At the DFT (PBEsol) level, the (0 1 0) facet of CoPdAu₂Sn₄ in C2/m (4.1 Å film) shows a WF of 4.50 eV. According to vdW-DF-cx, the (1 0 0) facet of Ti₄MoN₄ in I4/m (13.2 Å film) has a WF of 2.76 eV. At the rev-vdW-DF2 level, the (1 0 1) facet of Pt₂AgZn₂ in P4/mbm (10.5 Å film) shows a WF of 4.75 eV. According to BEEF-vdW, the (010) surface of WAlO4 in P21/c (9.0 Å film) has a WF of 4.99 eV. According to r2SCAN+SOC, the (1 0 1) facet of YCuBi₂ in P4/nmm (8.1 Å film) has a WF of 3.99 eV. According to r2SCAN+D3(BJ)+SOC, the (0 1 0) facet of Sc₆IrAg₅ in Cmmm (21.4 Å film) has a WF of 3.71 eV. At the PBEsol+D3 level, the (0 0 1) facet of Al₅Se₈ in F-43m (15.6 Å film) (remark: doubtful: the result may owe much to the strain of another method's geometry) shows a WF of 5.58 eV. According to DFT (PBEsol), the (0001) facet of Ni3Sn-type UPt₃ (9.9 Å film) has a WF of 4.44 eV. According to HSE06 hybrid DFT, the (100) surface of HfCuSi2 in P4/nmm (3.7 Å film) has a WF of 3.98 eV. According to DFT (PBEsol), the (1 0 0) facet of CeRuSiH in P4/nmm (8.3 Å film) has a WF of 3.73 eV. According to r2SCAN meta-GGA, the (10-10) facet of Ni3Sn-type Ti₃In (15.2 Å film) has a WF of 4.22 eV. According to r2SCAN meta-GGA, the (0 1 0) facet of IrPtGe₂ in P2₁/m (5.5 Å film) has a WF of 4.78 eV. According to vdW-DF-cx, the (1 0 0) facet of LaIrRhAs₂ in P4/nmm (8.6 Å film) has a WF of 4.11 eV. At the r2SCAN meta-GGA level, the (1 0 0) facet of Ir₂CuO₆ in P4₂/mnm (6.7 Å film) shows a WF of 6.60 eV. At the MVS level, the Vac_{Nb}⁰ defect (6-fold site) in a sheet of Nb₂CSSe (35-atom cell) (remark: doubtful) shows a WF of 5.60 eV. According to DFT-LDA, the (1 1 0) facet of Zr₃NbPd₂ in P4/mmm (9.5 Å film) has a WF of 3.51 eV. According to DFT-LDA, the Vac_{Zr}⁰ defect in a sheet of ZrI₂ (36-atom cell) (remark: doubtful) has a WF of 4.06 eV. According to DFT-LDA, the (1 0 0) facet of Mg₃Ir₂Cu in Cmmm (8.6 Å film) has a WF of 3.64 eV. At the HSE03 level, the (1 1 0) facet of MgYPdAg in F-43m (21.6 Å film) shows a WF of 3.31 eV. At the DFT (PBEsol) level, the (1 1 0) facet of Mg₃Zn₂Sn in P4/mmm (7.0 Å film) shows a WF of 4.00 eV. At the r2SCAN meta-GGA level, an atomically thin sheet of MnSnSe₄ in P2/m (3 layers) (remark: doubtful) shows a WF of 5.85 eV. At the DFT-LDA level, the (0 0 1) facet of theta-CuGa₂ in P4/mmm (11.5 Å film) (remark: doubtful) shows a WF of 4.92 eV. At the DFT (PBEsol) level, the (001) surface of YbNiGa in Pnma (7.3 Å film) shows a WF of 2.96 eV. According to HSE06 hybrid DFT, the (1 1 0) facet of L21 TbPd₂Sn (9.5 Å film) has a WF of 3.19 eV.